Calculated properties

Crystal; Symmetry; Method; Remark; Result
Lu1 N3 W1; P21/m, #11; DFT-PBEsol; -; "hole mass (harmonic mean over directions) 0.692 m_e; shear modulus (Hill average) 44.91 GPa; Young's modulus (Hill average) 114.8 GPa; Poisson's ratio (Hill average) 0.278; longitudinal speed of sound in a polycrystal 4.003 km/s"
Al2 Mg1 O6 Sn1; R3, #146; TASK; -; hole mass (harmonic mean over directions) 1.956 m_e
Br1 Cl1 Cu1 Li4 P1; Imm2, #44; optPBE-vdW; -; hole mass (harmonic mean over directions) 0.969 m_e
Ag2 Au1 F6 K3; C2/m, #12; DFT-PBEsol; doubtful; hole mass (harmonic mean over directions) 7.136 m_e
As1 Na2 S4 Sc1; P2/m, #10; DFT-PBEsol; -; "hole mass (harmonic mean over directions) 0.414 m_e; shear modulus (Hill average) 35.35 GPa; Young's modulus (Hill average) 87.22 GPa; Poisson's ratio (Hill average) 0.234; longitudinal speed of sound in a polycrystal 5.731 km/s"
Al1 Na1 S2; I-4m2, #119; rMGGAC; -; hole mass (harmonic mean over directions) 1.033 m_e
Sr2AsCl; R-3m; DFT-PBEsol; -; "hole mass (harmonic mean over directions) 0.554 m_e; shear modulus (Hill average) 18.90 GPa; Young's modulus (Hill average) 47.15 GPa; elastic constant C11 64.77 GPa; elastic constant C12 20.87 GPa"
As1 P1 Sn1 Zn1; R3m, #160; DFT-r2SCAN; doubtful: the gap is so narrow that the bands may be inverted; hole mass (harmonic mean over directions) 0.118 m_e
Cl2 O4 Pb1 Sb2 Sr1; Amm2, #38; r2SCAN+rVV10; -; hole mass (harmonic mean over directions) 2.924 m_e
K2MgSiTe4; I-4; DFT-HSE06; doubtful; hole mass (harmonic mean over directions) 0.961 m_e
Br2 Ca4 N1 P1; P2/m, #10; DFT-PBEsol; doubtful; hole mass (harmonic mean over directions) 0.695 m_e
ordered Al0.5Ga0.5P0.5As0.25Sb0.25; Pmm2, #25; DFT-r2SCAN; doubtful; hole mass (harmonic mean over directions) 0.338 m_e
As1 Ca1 H1 Zn1; R-3m, #166; DFT-PBEsol; -; "hole mass (harmonic mean over directions) 0.258 m_e; shear modulus (Hill average) 43.91 GPa; Young's modulus (Hill average) 105.7 GPa; elastic constant C11 130.6 GPa; elastic constant C12 36.85 GPa"
AgCdPO4; I-4; optB88-vdW; -; hole mass (harmonic mean over directions) 2.381 m_e
Sc2GeSnO6; R3; DFT-r2SCAN; -; hole mass (harmonic mean over directions) 2.183 m_e
HgCd2S2Se; R3m; r2SCAN+D3(BJ)-ATM; -; hole mass (harmonic mean over directions) 0.185 m_e